Calculated properties

crystal & symmetry & case & theory & remark & result \\
\hline
BaRuO₄ & I4₁/a & - & GGA-PBEsol & not the ground state & heat of formation -1.64 eV per atom \\
HfNiPdSn & F4̄3m & - & HSE & - & density of electronic states g(E) within roughly 0.4 eV on either side of the Fermi level 0.302 states/eV per atom; mixing enthalpy with respect to Fm3̄m HfPd₂Sn and Fm3̄m HfNi₂Sn 34.99 meV atom⁻¹ \\
MnCo₂Al & - & (110) surface slab, about 10 Å thick, with zinc in place of the outermost aluminum & HSE & doubtful & work function 4.69 eV \\
Ag₂CdSiS₄ & Pmn2₁ & - & GGA-PBEsol & doubtful & static εr 9.6 \\
AgCu₂SbTe₄ & I4̄2m & neutral Sb vacancy (VSb), cell size N_atoms = 40 & r²SCAN & - & mean outward relaxation of the nearest neighbours around the defect -0.321 Å; maximum displacement of a host atom from its unrelaxed position 0.356 Å \\
Sr3In4Ga2 & C2/m & - & r²SCAN & - & lattice parameter a 11.72 Å; lattice constant b 4.874 Å; c 9.437 Å; D_calc 5.532 g/cm3; average distance from each atom to its closest neighbor 2.971 Å; conventional unit-cell parameter β 106.3 deg \\
In₃Au₃PdSn₂ & P3m1 & Sn-site Sb (SbSn) (10-fold site), substituted fraction x = 1/8 & HSE & - & density of electronic states g(E) within roughly 0.4 eV on either side of the Fermi level 0.312 states/eV per atom \\
CaPd₁₂Sn₃ & P4/mmm & - & DFT-LDA & - & density of electronic states g(E) within roughly 0.4 eV on either side of the Fermi level 0.569 states/eV per atom \\
TaW₅Mo₆ & Immm & neutral Mo on the W site (MoW) (site 2 of 3), cell size N_atoms = 24 & r²SCAN+SOC & - & density of electronic states g(E) within roughly 0.4 eV on either side of the Fermi level 0.443 states/eV per atom \\
In₂Ga₅P₆As & P1 & In-site Al (AlIn) (next to 2 As and 2 P), substituted fraction x = 1/4 & BLYP+D3(BJ) & doubtful: it includes the strain energy of another functional's geometry & ΔE_sub -1.16 eV \\
CsLaSTe & R3m & Lu substituting for La, 1 in 13 & SOGGA & - & ΔE_sub 0.57 eV \\
rhombohedral Bi₂Te₃ & - & Bi-site Ge (GeBi), substituted fraction x = 1/14 & r²SCAN+D3(BJ) & - & lattice parameter a 4.371 Å; c 31.32 Å; average of the 6 shortest interatomic distances from the doping site 3.074 Å; relative change in volume per atom -1.944 % \\